Computed values

* triclinic Sn3Ge8Si3 (P1): SG4 density of states within about 0.4 eV of the Fermi level 0.097 states/eV per atom
* tetragonal SrLaAs2O8 (I-4): optB88-vdW density of states within about 0.4 eV of the Fermi level 0.762 states/eV per atom
* trigonal TiMo3S2Se6 (P3m1), neutral vacancy on the S sublattice (site 2 of 2), calculated in a cell of 48 atoms: GFN1-xTB (tight binding) (remark: doubtful: it relaxed to a cell whose proportions differ from the given one's by over 8%) density of states within about 0.4 eV of the Fermi level 0.379 states/eV per atom
* monoclinic indium gallium antimonide In2GaSb3 (C2/m): DFT-LDA density of states within about 0.4 eV of the Fermi level 0.610 states/eV per atom
* tetragonal Y-Ga compound YGa6 (P4/nbm), neutral vacancy on the Ga sublattice (3-fold site), calculated in a cell of 28 atoms: r2SCAN+rVV10+SOC density of states within about 0.4 eV of the Fermi level 0.258 states/eV per atom
* Pt2Te3 (R-3m): DFT-LDA density of states within about 0.4 eV of the Fermi level 0.313 states/eV per atom
* La5Rh2Au (Fmmm), Pd substituting for Rh, 1 in 8: HSE06 hybrid DFT density of states within about 0.4 eV of the Fermi level 0.888 states/eV per atom
* trigonal Hf2Nb4CN5 (P3m1), neutral vacancy on the Hf sublattice (next to 6 N), calculated in a cell of 48 atoms: r2SCAN meta-GGA density of states within about 0.4 eV of the Fermi level 0.235 states/eV per atom